The (11-20) surface of La2Zr3Zn2 [R3m] (12.7 Å film) was studied in vdW-DF-cx (remark: doubtful: it includes the strain energy of another functional's geometry), where its surface energy equals 1.53 J m-2.
Within r2SCAN meta-GGA, the (100) surface of Zr2TaGe2 [P4/mbm] (6.9 Å film) is found to have a surface energy of 2.46 J m-2.